First-principles data

crystal, system, theory, remark, activation energy from the adsorbed state [eV]
"silanol-terminated SiO2(101) in the α-cristobalite structure, α_OH = 4.9 OH/nm² (single silanols only)", "reaction O-Y(MeCp)2* + O3 → O-Y(MeCp)(MeCpO3)* (oxidant's insertion; following O-H* + Y(MeCp)3 → O-Y(MeCp)2* + MeCpH; the grafted Y is bonded to one O and one OH of the surface), A = 1.63 nm² per surface cell", rev-vdW-DF2//r2SCAN+rVV10, not checked against measurements; an electron probably moves on adsorption; its electronic state is in doubt; one determinant describes ozone poorly; the surface has already gained unpaired spins, 0.20